gaseous CF3COOH, name: trifluoroacetic acid | G0W0@ωB97X-D3(BJ)//ωB97X-D3(BJ) (remark: not checked against measurements) | electron binding energy of occupied level 10, numbered downward from the highest with degenerate levels taken together: 20.3 eV | electron binding energy of occupied level 11, numbered downward from the highest with degenerate levels taken together: 21.0 eV | electron binding energy of occupied level 12, numbered downward from the highest with degenerate levels taken together: 22.8 eV | electron binding energy of occupied level 13, numbered downward from the highest with degenerate levels taken together: 25.4 eV | electron binding energy of occupied level 14, numbered downward from the highest with degenerate levels taken together: 33.2 eV | electron binding energy of occupied level 15, numbered downward from the highest with degenerate levels taken together: 35.6 eV